Crystal, Space group, System, Method, Remark, Result
amorphous In-Zn oxide (In:Zn = 1:5), -, "Zn atom (neighbours O at 1.94, 1.96, 1.99 and 2.07 Å; nearest metal Zn at 2.76 Å; 2.83 Å from the defect) at interstitial H (charge +1; as a hydroxyl; nearest metals In at 2.5 Å, Zn at 2.5 Å, Zn at 2.6 Å, Zn at 2.8 Å and Zn at 2.8 Å)", r2SCAN meta-GGA, "not checked against measurements; a learned potential made the glass; includes a lasting rearrangement of the glass; without the cell's charged background, about 0.2 eV higher per unit of positive charge; with the core hole its sign may differ", initial-state Zn 1s binding-energy shift (relative to its element's mean in the defect-free film) 0.05 eV; initial-state Zn 1s binding-energy shift (relative to the same atom without the defect) 0.56 eV
monoclinic HfO2, P21/c, "Sc on Hf's site next to Ta on Hf's site, charge -1, spin 1/2, about C1 symmetry, nucleus: Sc with 7 O at 2.06 to 2.34 Å, part of the defect, 3.25 Å from the atom with the most spin", PBEsol on HSE06 geometries, not checked against measurements, quadrupole coupling eQVzz/h of ⁴⁵Sc -8.33 MHz
hydroxyl-covered monoclinic ZrO₂(001) with 7.5 bridged OH groups per nm², -, "band of the antisymmetric Si-C stretch of CH3 bonded to Si (mixed with the rock of CH3 bonded to Si; one mode per cell) at the reacting site after the step O-H* + SiMe3(NMe2) → O-SiMe3* + HNMe2, 1.1 nm² surface cell", r²SCAN+rVV10, the product may have lower forms, mean length of the stretching bonds 1.867 Å; Cartesian force constant between the bond's two atoms (along the bond) 14.8 eV/Å²; share of the named motion in the band 59 %
gas-phase e⁻ + SbCl₃(C5H5N) → SbCl₂(C5H5N) + Cl⁺ + 2 e⁻, -, py: pyridine, r²SCAN-D4//ωB97X-D3(BJ), not checked against measurements, thermochemical threshold energy at 0 K 16.51 eV
α-Al₂O₃(0001) bearing 15.3 bridging OH per nm² (hydroxylated), -, "reaction O-H* + SiHMe(OEt)2 → O-SiHMe(OEt)* + EtOH (first ligand exchange), cell area 1.37 nm²", r²SCAN+rVV10, charges from the smooth valence density, Bader charge of the reacting Si atom at the transition state 3.03 e
CH₃CH₂OH* → CH₃CH₂O* + H* on Mo(110) already carrying 1.7 × 10¹⁴ C₆H₆/cm², -, supercell area of 1.75 nm², harmonic transition-state theory on r²SCAN+rVV10//rev-vdW-DF2, the same calculation in rev-vdW-DF2 missed its lab check on clean surfaces' barriers; any barrier to entering the layer is left out, "log10 of the reaction probability per collision from the gas (300 °C, if the layer doesn't block it) 0.0"
gaseous GaCl2(OiPr), -, name: dichloro(isopropoxo)gallium, G0W0@ωB97X-D3(BJ)//ωB97X-D3(BJ), -, "binding energy of occupied level 1 (counted from the highest, with levels of like energy grouped) 10.8 eV"
aluminum vacancy near the Al₂O₃/Al₀.₂₅Ga₀.₇₅N(0001) interface, -, "interface 2: N-polar Al₀.₂₅Ga₀.₇₅N(0001̄) against Al₂O₃, site 4.1 Å into Al₀.₂₅Ga₀.₇₅N with 4 N neighbours", HSE06 hybrid DFT, one site in one model, "net spin moment (charge state -2) 1 μB; shortest distance across the vacancy, N-N (charge state -2) 3.50 Å; largest Hirshfeld spin of one atom, on N (charge state -2) 0.75 μB"